At the r2SCAN level, MgMnRh2 in P4/mmm shows a ρ × λ (worst axis) of 14.3 ×10⁻¹⁶ Ω m².

At the r2SCAN+rVV10 level, ZrSc3Sb4 in No. 65 shows a ρ × λ (worst axis) of 24.6 ×10⁻¹⁶ Ω m².

At the r2SCAN+rVV10 level, Sr2Sc2Bi2P in I4/mmm shows a ρ × λ (worst axis) of 121 ×10⁻¹⁶ Ω m².

According to r2SCAN, Ta32N3 in No. 10 has a ρ × λ (worst axis) of 23.3 ×10⁻¹⁶ Ω m².

At the r2SCAN level, VCrP in P-62m shows a ρ × λ (worst axis) of 41.8 ×10⁻¹⁶ Ω m².

At the r2SCAN level, Al5Ir3La in No. 62 shows a ρ × λ (worst axis) of 49.4 ×10⁻¹⁶ Ω m².

According to r2SCAN, MoRh4Pt4 in I4/mmm has a ρ × λ (worst axis) of 7.89 ×10⁻¹⁶ Ω m².

According to r2SCAN, InFe3Ge2 in No. 191 has a ρ × λ (worst axis) of 36.1 ×10⁻¹⁶ Ω m².

According to r2SCAN, Mn8Hf3Sc in No. 8 has a ρ × λ (worst axis) of 31.7 ×10⁻¹⁶ Ω m² and a spin polarization P of the electric current of 29 %.

At the r2SCAN level, InRu2Sc2 in No. 71 shows a ρ × λ (worst axis) of 18.4 ×10⁻¹⁶ Ω m².

According to r2SCAN, Al14ZnAg in No. 38 has a ρ × λ (worst axis) of 9.59 ×10⁻¹⁶ Ω m².

At the r2SCAN level, Sn3Y5 in No. 140 shows a ρ × λ (worst axis) of 79.6 ×10⁻¹⁶ Ω m² and a spin polarization P of the electric current of -18 %.

According to r2SCAN, Sc3CoGa5 in P-62m has a ρ × λ (worst axis) of 23.3 ×10⁻¹⁶ Ω m².

At the r2SCAN+rVV10 level, Y3Se in No. 166 shows a ρ × λ (worst axis) of 61.6 ×10⁻¹⁶ Ω m².

At the r2SCAN level, Y2MnAl3 in R-3m shows a ρ × λ (worst axis) of 19.9 ×10⁻¹⁶ Ω m² and a spin polarization P of the electric current of 57 %.

At the r2SCAN level, AgGe2SiP4 in Fmm2 shows a ρ × λ (worst axis) of 133 ×10⁻¹⁶ Ω m².

At the r2SCAN+U+rVV10 level, Mn2CuO6 in No. 162 shows a ρ × λ (worst axis) of 47.6 ×10⁻¹⁶ Ω m² and a spin polarization P of the electric current of 100 %.

According to r2SCAN, Sn2PdRh2 in No. 127 has a ρ × λ (worst axis) of 19.6 ×10⁻¹⁶ Ω m².

According to r2SCAN, Sn4In3AuBa2 in No. 115 has a ρ × λ (worst axis) of 120 ×10⁻¹⁶ Ω m².

At the r2SCAN level, Rh4MgLa2Si3 in No. 115 shows a ρ × λ (worst axis) of 23.6 ×10⁻¹⁶ Ω m².

According to r2SCAN, Ru2Y2Si in No. 15 has a ρ × λ (worst axis) of 52.0 ×10⁻¹⁶ Ω m².

At the r2SCAN level, AuRu2Ti3 in No. 123 shows a ρ × λ (worst axis) of 16.0 ×10⁻¹⁶ Ω m².

At the r2SCAN level, Sr3RhZn3 in C2/m shows a ρ × λ (worst axis) of 36.2 ×10⁻¹⁶ Ω m².

According to r2SCAN, AuCu in No. 74 has a ρ × λ (worst axis) of 10.5 ×10⁻¹⁶ Ω m².

According to r2SCAN, Sn4PdNi3Ca2 in No. 115 has a ρ × λ (worst axis) of 28.5 ×10⁻¹⁶ Ω m².

At the r2SCAN level, Ru3LuB2 in No. 191 shows a ρ × λ (worst axis) of 13.5 ×10⁻¹⁶ Ω m².

At the r2SCAN level, ZnMg2Y in No. 63 shows a ρ × λ (worst axis) of 30.7 ×10⁻¹⁶ Ω m².

At the r2SCAN level, Ni5Co2Mn in No. 42 shows a ρ × λ (worst axis) of 11.5 ×10⁻¹⁶ Ω m² and a spin polarization P of the electric current of 77 %.

At the r2SCAN level, Pd3RuY4 in No. 123 shows a ρ × λ (worst axis) of 16.0 ×10⁻¹⁶ Ω m².

At the r2SCAN level, RhNiMg2Ge2 in No. 72 shows a ρ × λ (worst axis) of 16.9 ×10⁻¹⁶ Ω m².

At the r2SCAN level, Pt9RhMg2 in No. 123 shows a ρ × λ (worst axis) of 22.7 ×10⁻¹⁶ Ω m².

At the r2SCAN level, Sr2Au7Bi in P-4m2 shows a ρ × λ (worst axis) of 32.7 ×10⁻¹⁶ Ω m².